{"formula": "YScSi", "sg": "I4/mmm", "xc": "DFT-PBE", "minimum optical phonon frequency ω_min at the Γ point (imaginary modes negative) [cm⁻¹]": 112.4}
{"formula": "antiperovskite La3AlC", "case": "+3.6% shear strain between [110] and [001]", "xc": "r2SCAN+rVV10", "density of states within about 0.2 eV of the Fermi energy [states/eV per atom]": 0.615, "strain energy Es [meV per atom]": 4.174, "shear stress τ [GPa]": 1.332}
{"formula": "Y2GeSiO7", "sg": "Cm", "case": "+1% biaxial strain in the (001) plane", "xc": "WC", "effective mass of electrons [m₀]": 0.47}
{"formula": "Ti2HfCN2", "sg": "C2/c", "xc": "BLYP", "remark": "doubtful: it includes the strain energy of another functional's geometry", "energy difference ΔE with respect to the Imm2 ordered configuration [meV per atom]": -9.123}
{"formula": "HfNb4C5", "sg": "R-3m", "case": "+2.4% biaxial strain in the (0001) plane, other dimensions held", "xc": "DFT-PBE", "strain energy Es [meV per atom]": 26.53, "average of the two in-plane principal stresses (tension taken as positive) [GPa]": 14.89}
{"formula": "Cd5Hg3S7Se", "sg": "R3m", "case": "+1.5% uniaxial strain along [0001]", "xc": "Stillinger-Weber (force field)", "cell volume per atom [Å³ per atom]": 25}
{"formula": "ZrTa7Si8", "sg": "Amm2", "xc": "AM05", "density of states within about 0.4 eV of the Fermi energy [states/eV per atom]": 0.392}
{"formula": "Sn2SrCaTi4O12", "sg": "I4/mmm", "xc": "DFT (LDA)", "formation energy [eV/atom]": -3.0}